Calculated properties

Task: estimate the HSE06 result for C substituting for O in sinoite (disilicon dinitride oxide).
Answer: luminescence band width at 300 K for capture of a hole by the defect with charge -1 0.74 eV

Q: What does r2SCAN with HSE06 band edges give for a Mg antisite on the Si site in magnesium metasilicate perovskite (remark: further charges may be stable)?
A: The PL FWHM (300 K, electron capture, initial charge -1) is 0.91 eV.

Task: estimate the r2SCAN with HSE06 band edges result for N substituting for O in Ca3SbBO3 [P63/mmc] (remark: further charges may be stable).
Answer: PL FWHM (300 K, electron capture, initial charge 0) 0.57 eV

Task: estimate the r2SCAN+rVV10 with HSE06 band edges result for Ge on As's site in K3Ag3As2 [R-3m].
Answer: PL FWHM (300 K, electron capture, initial charge 0) 0.24 eV